Task: estimate the rev-vdW-DF2 result for cyclo[C(CC)CCH(O)CHCHCH](ads) + O(ads) → cyclo[C(CC)CCH(O)CCHCH](ads) + OH(ads) on Mo(111).
Answer: C-H separation at the saddle point for the dissociating bond 1.83 angstrom, r(H···O) of the newly forming bond in the transition structure 1.04 angstrom, ν_imag of the transition state (magnitude, slab frozen) 162 cm⁻¹, net atomic Bader charges summed over the adsorbate in the transition state -3.65 e and zero-point vibrational energy correction to the forward reaction barrier -0.10 eV

Task: estimate the rev-vdW-DF2 result for the reaction CpH* → (Cp)* + H* on Ru(10-11).
Answer: C-H separation at the saddle point for the dissociating bond 1.54 angstrom, ν_imag of the transition state (magnitude, slab frozen) 920 cm⁻¹, net atomic Bader charges summed over the adsorbate in the transition state -0.55 e and zero-point vibrational energy correction to the forward reaction barrier -0.13 eV

Q: What does rev-vdW-DF2 give for the loss of one H atom from adsorbed CH3CH2C(O)CHCCC to the Ir(211) surface, leaving CH3CHC(O)CHCCC* and H*?
A: The C-H separation at the saddle point for the dissociating bond is 1.30 angstrom, the ν_imag of the transition state (magnitude, slab frozen) is 71 cm⁻¹, the net atomic Bader charges summed over the adsorbate in the transition state is -0.85 e and the zero-point vibrational energy correction to the forward reaction barrier is -0.16 eV.

Task: estimate the rev-vdW-DF2 result for cyclo[C(CCHO)CCHCHCH](ads) + O(ads) → cyclo[C(CCO)CCHCHCH](ads) + OH(ads) on Rh(211).
Answer: C-H separation at the saddle point for the dissociating bond 1.44 angstrom, r(H···O) of the newly forming bond in the transition structure 1.18 angstrom, ν_imag of the transition state (magnitude, slab frozen) 1370 cm⁻¹, net atomic Bader charges summed over the adsorbate in the transition state -1.43 e and zero-point vibrational energy correction to the forward reaction barrier -0.16 eV